At the r2SCAN+U level, ZnVO3 (P-1) shows a hydrostatic pressure coefficient of the energy gap of -11.4 meV/GPa, a calculated dE_g/d ln V of 0.52 eV, a calculated volume deformation potential of the minimum direct band gap of -0.20 eV, a normalized volume derivative of the magnetic moment, (V/M)(dM/dV) of 0.13 and a bulk modulus of 45.5 GPa.
According to DFT (r2SCAN), Li3AlMo2O6(AsO4)2 (P-1) has a hydrostatic pressure coefficient of the energy gap of 11.7 meV/GPa, a calculated dE_g/d ln V of -0.93 eV, a calculated volume deformation potential of the minimum direct band gap of -0.93 eV and a bulk modulus of 79.7 GPa.
At the r2SCAN+U level, monoclinic Ca2CrRuO6 (C2/m) shows a hydrostatic pressure coefficient of the energy gap of -5.0 meV/GPa, a calculated dE_g/d ln V of 0.92 eV, a calculated volume deformation potential of the minimum direct band gap of 1.29 eV, a normalized volume derivative of the magnetic moment, (V/M)(dM/dV) of 0.49 and a bulk modulus of 184 GPa.
According to r2SCAN+U, monoclinic CaCo4O8 (C2/m) has a hydrostatic pressure coefficient of the energy gap of -3.5 meV/GPa, a calculated dE_g/d ln V of 0.69 eV, a calculated volume deformation potential of the minimum direct band gap of 0.64 eV, a normalized volume derivative of the magnetic moment, (V/M)(dM/dV) of 1.50 and a bulk modulus of 196 GPa.
At the r2SCAN+rVV10 level, triclinic C10H10Br8N2Sn (P-1) shows a hydrostatic pressure coefficient of the energy gap of 38.3 meV/GPa, a calculated dE_g/d ln V of -0.52 eV, a calculated volume deformation potential of the minimum direct band gap of -0.70 eV and a bulk modulus of 13.6 GPa.
At the DFT (r2SCAN) level, cubic double perovskite Sr2ZnMoO6 shows a hydrostatic pressure coefficient of the energy gap of -16.6 meV/GPa, a calculated dE_g/d ln V of 2.51 eV and a bulk modulus of 152 GPa.
At the DFT (r2SCAN) level, tetragonal ordered Mg0.5Cd0.25Zn0.25S (I-42m) shows a hydrostatic pressure coefficient of the energy gap of 61.0 meV/GPa, a calculated dE_g/d ln V of -3.91 eV, a calculated volume deformation potential of the minimum direct band gap of -3.91 eV and a bulk modulus of 64.1 GPa.
According to r2SCAN+rVV10, C7H8N4 (P21212) has a hydrostatic pressure coefficient of the energy gap of -190 meV/GPa, a calculated dE_g/d ln V of 2.26 eV, a calculated volume deformation potential of the minimum direct band gap of 2.17 eV and a bulk modulus of 11.9 GPa.